Calculated properties

Calculations on the gas-phase dissociation SiF3(OEt) → SiF2(OEt) + F with r2SCAN-D4//ωB97X-D3(BJ) (remark: not checked against measurements) yield a bond strength (BDE, 0 K) of 6.86 eV.
With r²SCAN, we obtain for an In atom (neighbours O at 2.03, 2.09, 2.11, 2.13 and 2.43 Å; nearest metal Ga at 3.14 Å; 2.42 Å from the defect) at an O vacancy (charge +1; the missing O was bonded to 2 In, 1 Ga and 1 Zn; nearest metals Zn at 1.6 Å, In at 1.9 Å, In at 2.4 Å, Ga at 2.6 Å and Ga at 3.7 Å) in a-In–Ga–Zn–O with cation ratio In:Ga:Zn = 2:3:1 (remark: not checked against measurements; a learned potential made the glass; it may ionize in a larger cell; this method's Ga and In couplings were 30 to 70% too small in two measured radicals; the isotropic part lacks core polarization; this form is never the stable one in HSE06) an A_iso(¹¹⁵In) of 88.0 MHz, a principal ¹¹⁵In hyperfine coupling constant of least magnitude of 87.1 MHz, a middle eigenvalue of the In-115 hyperfine matrix (ordered by magnitude) of 88.0 MHz and a ¹¹⁵In hyperfine coupling tensor principal component (largest in magnitude) of 89.0 MHz.